{"formula": "trigonal HfSnS4", "sg": "P3m1, trigonal", "case": "substitutional niobium on the hafnium site (site 1 of 2), 1 in 6", "xc": "r2SCAN+rVV10", "substitution energy [eV]": 2.4}